1. HfO2:Zr (2 nm, uncomplexed Zr) on SiO2 (1.3 nm): HSE06 trap levels in a multiphonon trap-assisted tunnelling and Tsu-Esaki device model log10 of the gate leakage in A/cm² -2.94